With r²SCAN, we obtain for Be2 Pd1 Pt1 in I4/mmm, No. 139 a signed distance to the hull of all other phases (positive above) of -8 meV/atom and a DOS(E_F) of 0.24 per eV per atom.